ceria (CeO2) (Fm-3m), hafnium incorporated on the cerium sublattice (Hf_Ce) by DFT-HSE06 => distance from the Hf atom to its nearest neighbour, O (charge +3) 2.04 Å, displacement of the Hf atom from the lattice site (charge +3) 0.47 Å, distance from the Hf atom to its nearest neighbour, O (charge +2) 2.07 Å, displacement of the Hf atom from the lattice site (charge +2) 0.39 Å, distance from the Hf atom to its nearest neighbour, O (charge 0) 2.25 Å, displacement of the Hf atom from the lattice site (charge 0) 0.01 Å